First-principles data

optB88-vdW//rev-vdW-DF2 run on CH3CH(CH2)CH3 adsorbed on Al-terminated Al3Ti(110) (remark: the same calculation in rev-vdW-DF2 missed its lab check) finished: E_f (vs. CH₄(g), H₂(g)) = 2.19 eV
r²SCAN+rVV10 run on Si(111), with one F on each top Si atom, etch step (*Si)3Si• + BCl3(g) → (*Si)3SiCl + BCl2(g) (the dangling bond taking Cl from BCl3), 1.15 nm² cell (remark: not checked against measurements) finished: adsorption energy of the unreacted molecule (negative = exothermic) = -0.29 eV, ΔE_rxn (separated reactants → separated products) = 0.85 eV, reaction energy before product desorption, relative to the separated reactants = 0.65 eV, energy to desorb the gaseous product = 0.20 eV
r²SCAN+rVV10 run on tetragonal (P42/nmc) phase of HfO₂ doped with Ca on 6.25% of cation sites, with 3.12% of the O sites vacant for charge compensation, in-plane lattice fixed to the polar phase's (111) plane at -2% biaxial strain, most stable orientation of this phase, one Hf₃₀Ca₂O₆₂ special quasirandom structure (remark: the tetragonal cell is distorted, and is tetragonal only on average) finished: average volume per cation = 32.96 Å^3, mean of the two in-plane normal stresses (positive in tension) = -3.8 GPa
scalar-relativistic r²SCAN run on isolated system of one neutral manganese atom and one neutral lanthanum atom, unrestricted formalism, lowest electronic state obtained (remark: spin-contaminated, so the true ground state's may differ) finished: number of excess majority-spin electrons at a distance of 0.4 Å = 0.00, number of excess majority-spin electrons at a distance of 0.45 Å = 0.00, number of excess majority-spin electrons at a distance of 2 Å = 2
HSE06-D3(BJ)//r²SCAN+rVV10 run on amorphous Al₂O₃ with 7.2 OH/nm², reaction C6H6O3P* + H* → C6H6 + HO3P* at a full inhibitor layer of phenylphosphonic acid (bound by PhPO3H2 + OH* → PC6H6O3* + H2O; 3.6 per nm²), simulation cell cross-section 1.11 nm² (remark: r2SCAN+rVV10 missed its lab check on layers' densities and losses; one patch of a glass that a learned potential made; the slab has a lower form) finished: reaction energy to the adsorbed products = -0.38 eV, reaction energy to the separated products = 0.23 eV, ΔE_des (gaseous product) = 0.60 eV
rev-vdW-DF2 run on the reaction Ir(EtCp)(cod)* + H* → Ir(cod)* + EtCpH* on Ir(111), EtCpH: 1-ethylcyclopentadiene, cod: 1,5-cyclooctadiene (remark: this method puts whole depositions too far uphill) finished: surface reaction energy ΔE, each adsorbate in its own cell = -2.45 eV
DFT (r2SCAN) run on symmetrical tilt grain boundary (112̄1)[11̄00] in hcp hafnium finished: distance from the centre of the largest interstitial void to the nearest atomic nucleus = 2.23 Å
harmonic transition-state theory on optB88-vdW//rev-vdW-DF2 run on ligand dissociation step (cyclo[CCHCHCHCHCH])Ru(CHD)(ad) → cyclo[CCHCHCHCHCH](ad) + Ru(CHD)(ad) on the (0001) facet of Ru, chd: 1,3-cyclohexadiene (remark: the same calculation in rev-vdW-DF2 missed its lab check on barriers) finished: decadic logarithm of the forward rate coefficient in s⁻¹ at 200 °C = 7.5, decadic logarithm of the forward rate coefficient in s⁻¹ at 300 °C = 8.5, decadic logarithm of the forward rate coefficient in s⁻¹ at 400 °C = 9.2, log₁₀(k_−1/s⁻¹), reverse step, per site with θ = 1 for each reacting adsorbate, T = 300 °C = 10.3
DFT (r2SCAN) run on a-InGaZnO₄ at a low density of 5.24 g/cm³, In atom (bonded to 5 O; 2.64 Å from the defect) at interstitial H (charge +1; as a hydroxyl; nearest metals Zn at 2.6 Å, In at 2.6 Å, In at 2.7 Å, Zn at 2.9 Å and Zn at 3.1 Å) (remark: such values missed their lab check, which had only other elements; a learned potential made the glass) finished: quadrupole coupling constant C_Q of ¹¹⁵In = -144 MHz, EFG asymmetry parameter η = 0.54
DFT (PBEsol) run on 180° domain wall on the (314̄0) plane in wurtzite CdSe, IDB* structure, kink-kink separation 3.5 cells, kink-mediated wall motion using the existing kinks (remark: not checked against measurements) finished: areal energy density of the domain wall = 103.4 mJ/m², DW migration barrier (whole wall, one step) = 47.4 mJ/m², polarization jump across the domain wall = 98.5 μC cm⁻²
transition-state theory on ωB97M-V//r²SCAN+rVV10 run on amorphous Si₃N₄ with surface densities of 4.3 NH₂ and 4.3 NH per nm², reaction [C5H7O2]* + Ru(EtCp)(NC4H4) → EtCp* + [C5H7O2]Ru(NC4H4) (Ru(EtCp)(NC4H4) = (ethylcyclopentadienyl)(pyrrolyl)ruthenium) at a full inhibitor layer of acetylacetone (enol) (bound by Hacac + NH2* → C5H7O2* + NH3; 3.4 per nm²), A = 1.16 nm², P = 10 Pa (remark: not checked against measurements; from a constrained structure, not a true saddle; its edge-sharing tetrahedra may be unusually reactive; one patch of a glass that a learned potential made; the final products' energy is unknown; the slab has a lower form; with estimated vibrations) finished: base-10 logarithm of the per-site net rate in s⁻¹ at 150 °C, assuming no competing reactions = -85.5, base-10 logarithm of the per-site net rate in s⁻¹ at 250 °C, assuming no competing reactions = -69.5, base-10 logarithm of the per-site net rate in s⁻¹ at 350 °C, assuming no competing reactions = -58.6
r²SCAN+rVV10//rev-vdW-DF2 run on NH₂* → NH* + H* on Rh(111) at a NH precoverage of 7.9 nm⁻², cell cross-section 1.01 nm^2 (remark: the same calculation in rev-vdW-DF2 missed its lab check on clean surfaces' barriers; the barrier may be too high, as the path starts above the reactants' lowest state; the slab's lower magnetic state isn't used) finished: activation energy of the reverse reaction from the separately adsorbed products = 0.95 eV, ΔEa,app (covered − clean), with gas-phase reference states = 1.51 eV
r²SCAN-D4//ωB97X-D3(BJ) run on dissociative ionization channel e⁻ + CH₂(SiCl₃)₂ → SiCl₃CH₂⁺ + SiCl₃ + 2e⁻ (gas phase, rearranged cation), parent molecule: bis(trichlorosilyl)methane (remark: not checked against measurements) finished: thermodynamic threshold (T = 0 K) = 12.31 eV
r²SCAN+rVV10 run on supported Cu_5 cluster on Mo(110) with a half-monolayer (2×1) adlayer of O in 3-fold hollows, minimum-energy surface-parallel geometry finished: shortest Cu-Cu internuclear distance in the cluster = 2.30 Å, closest contact with a surface O atom = 1.96 Å, net Bader charge of the cluster = 0.69 e, Σm_Hirshfeld over the cluster atoms (spin only) = 0.0 μ_B, cluster–support adhesion energy, E_adh (gas-phase cluster fixed in the adsorbed geometry as reference, positive for binding) = 7.75 eV
DFT (r2SCAN) run on Al [Fm3̄m, cubic], unsupported 1.13-nm-thick nanosheet with (110) faces, made, conduction along [001] at 300 K, 8 atomic planes thick (remark: not checked against measurements) finished: ballistic conductance per width G/W at -0.2 eV relative to the Fermi level = 18.1 G₀/nm, ballistic conductance per width G/W at -0.1 eV relative to the Fermi level = 18.6 G₀/nm, ballistic conductance per width G/W at +0.1 eV relative to the Fermi level = 18.4 G₀/nm, ballistic conductance per width G/W at +0.2 eV relative to the Fermi level = 18.1 G₀/nm
HSE06-D3(BJ)//r²SCAN+rVV10 run on amorphous HfO2 with 6.7 OH per nm², reaction O-H* + HfCp(NMe2)3 → O-Hf(C5H5)(NMe2)2* + HNMe2 (HfCp(NMe2)3 = (cyclopentadienyl)tris(dimethylamido)hafnium) at a full inhibitor layer of butylamine (bound by BuNH2 + OH* → C4H10N* + H2O; 4.2 per nm²), 1.19 nm² cell (remark: not checked against measurements; a higher saddle may lie on the way; from a constrained structure, not a true saddle; one patch of a glass that a learned potential made; the true top may be higher) finished: transition-state energy relative to the separated reactants = 2.32 eV, activation energy Ea referenced to the adsorbed state = 3.16 eV, transition-state destabilization by the inhibitor (positive if raised), inhibited minus uninhibited surface at their respective best sites = 4.07 eV
r²SCAN+rVV10//rev-vdW-DF2 run on WO₂I₂ adspecies on the Si termination of tetragonal WSi₂(112) (remark: the same calculation in rev-vdW-DF2 missed its lab check; the surface itself rearranges; some starts fell apart, so it may be short-lived) finished: Ead (negative = bound) = -3.48 eV, formation energy relative to W(s), HI(g), H₂O(g) and H₂(g) = -4.01 eV
r²SCAN+rVV10 run on clean (110) surface of NiAl, O atom (in C5O5W; bonded to C; one of 4 alike) of reacted W(CO)6 (split into C5O5W (on Al and Ni) and CO (on Ni)), areal coverage of 1.08 per square nanometer (remark: other products may be lower) finished: internuclear distance of the oxygen-carbon bond = 1.15 Å, height relative to the topmost heavy atom of the surface before adsorption = 3.1 Å
HISS run on self-trapped holes (a peroxide at charge +2) in amorphous In-Ga oxide (In:Ga = 1:2), on atoms within a few Å of an O site at the top of the valence band, originally bonded to Ga at 1.81 Å, Ga at 1.86 Å, Fermi level at the conduction band minimum, against the perfect film (remark: a learned potential made the glass; not checked against measurements, and a related check on crystals missed; a single hole may be bound too weakly; one site in one model) finished: energy of formation for charge state +1 = 2.45 eV
HSE06 ΔSCF on r²SCAN+rVV10 geometries run on α-cristobalite SiO₂(101) surface with 4.9 single silanol groups per nm², C atom (in C13H17HfO; bonded to 3 C and Hf; one of 2 alike) of the adsorbed product of the step O-H* + Hf(MeCp)2Me(OMe) → O-Hf(MeCp)2(OMe)* + CH4, areal coverage of 0.61 per square nanometer (remark: not checked against measurements; the product may have lower forms) finished: core-level C 1s binding-energy shift (relative to C bonded to 3 C and Hf in gaseous Hf(MeCp)2Me(OMe)) = 0.29 eV
rev-vdW-DF2 run on SiF₂(a) → SiF(a) + F(a) on the (110) face of CsCl-prototype RuSi terminated by both Ru and Si (remark: not checked against measurements) finished: surface reaction energy ΔE, each adsorbate in its own cell = 0.80 eV
DFT (r2SCAN) run on wurtzite-type Al₀.₇₅Sc₀.₂₅N substituted with zinc on 18.8% of the cation sites and compensating nitrogen vacancies on 6.25% of the nitrogen sites, cell and ions relaxed to zero stress, single Al₂₇Sc₁₂Zn₉N₄₅ SQS cell finished: piezoelectrically stiffened longitudinal sound velocity along the c axis = 7.87 km s⁻¹
ωB97M-V//ωB97X-D3(BJ) run on gas-phase dissociative ionization e⁻ + GaCl2(OiPr) → GaCl2 + OiPr⁺ (rearranged) + 2 e⁻ (remark: not checked against measurements) finished: thermodynamic threshold (T = 0 K) = 9.25 eV
LC-ωPBE-D3(BJ)/SMD//B3LYP-D4 with no outer waters run on reaction [Cu(C₃H₄N₂)(H₂O)₂]⁺ + C₃H₄N₂ ⇌ [Cu(C₃H₄N₂)₂]⁺ + 2 H₂O in water, ligand, in any protonation state: imidazole (remark: the same calculation in ωB97M-V/SMD missed its lab check; the method's mean absolute error on like measurements is 8.8 log units) finished: binding constant expressed as log10 K at 25 °C = 9.1